DFT results

PET-OMat-S (machine-learned potential) run on AgNiP (I4/mmm) finished: bulk modulus = 110 GPa
AM05 run on CdMg₃O₄ (P6̄m2) finished: bulk modulus = 126 GPa
DFT-PBEsol run on BiLaNa₂STe₃ (Pm) finished: bulk modulus = 30 GPa
hybrid DFT (HSE06) run on CaGa₂S₂Te₂ (C2) finished: bulk modulus = 30 GPa
DFT-PBEsol run on AlPd₂Y (R3̄m) finished: bulk modulus = 99 GPa
DFT-PBEsol run on Al₅As₄Sb (R3m) finished: bulk modulus = 67 GPa
PET-OMAD-S (machine-learned potential) run on CdCu₂GeS₂Se₂ (C2) finished: bulk modulus = 70 GPa
MACE-MPA-0 (machine-learned potential) run on Na₃Se₄Ta (I4̄2m) finished: bulk modulus = 22 GPa
DFT-PBEsol run on Pd₉Ta₂V (P3̄m1) finished: bulk modulus = 222 GPa
DFT (LDA) run on Pb₃Si₂Sn₃ (P3m1) finished: bulk modulus = 48 GPa
DFT-PBEsol run on C₂SiW (Pmc2₁) finished: bulk modulus = 243 GPa
DFT-PBEsol run on Al₂Ga₄PSb₅ (P3m1) finished: bulk modulus = 55 GPa
PET-OMat-S (machine-learned potential) run on Ga₂SSe₂ (Imm2) finished: bulk modulus = 25 GPa
hybrid DFT (HSE06) run on Hf3InN4 (Pm-3m) finished: bulk modulus = 250 GPa
PET-OMat-S (machine-learned potential) run on Co₂Fe₂Ni₃Pt (Fmmm) finished: bulk modulus = 187 GPa
PET-OMat-S (machine-learned potential) run on BGaLi₂S₄ (I4̄) finished: bulk modulus = 53 GPa
SevenNet-l3i5 (machine-learned potential) run on La2PtAuZn4 (Amm2) finished: bulk modulus = 76 GPa
DFT-PBEsol run on C₂Mo₃Nb (P3̄m1) finished: bulk modulus = 275 GPa
PET-OMat-S (machine-learned potential) run on AuBiPb (P3m1) finished: bulk modulus = 28 GPa
PET-OMat-S (machine-learned potential) run on AsGeO₆V (P312) (remark: doubtful: the cell is unstable against strain in DFT) finished: bulk modulus = 104 GPa
DFT-PBEsol run on AgCaPd₂Pt₂ (Imm2) finished: bulk modulus = 150 GPa
PET-OMat-S (machine-learned potential) run on Al₂CaS₄ (Cccm) finished: bulk modulus = 39 GPa
DFT-PBEsol run on Ba4Li3AgSb4 (Imm2) finished: bulk modulus = 36 GPa
MACE-MPA-0 (machine-learned potential) run on CaGeNiSn₂ (I4mm) finished: bulk modulus = 59 GPa
PET-OMat-S+D3(BJ) (machine-learned potential) run on AsBa₃ISe₂Sr (Pm) finished: bulk modulus = 34 GPa
SevenNet-l3i5 (machine-learned potential) run on Al₃Ga₂P₃Sb₂ (R3m) finished: bulk modulus = 63 GPa
PET-OMat-S (machine-learned potential) run on ScAgS2 (P3m1) finished: bulk modulus = 68 GPa
DFT-PBEsol run on Ni₃PdTl₈ (Pm3̄m) finished: bulk modulus = 69 GPa
DFT-PBEsol run on AgNi₅ (P4/mmm) finished: bulk modulus = 199 GPa
DFT-PBEsol run on I₃InNa₂ (Immm) finished: bulk modulus = 17 GPa
DFT-PBEsol run on Ti3SnO8 (C222) finished: bulk modulus = 183 GPa
PET-MAD-S 1.6 (machine-learned potential) run on Na4GaI3Cl2 (Cm) finished: bulk modulus = 19 GPa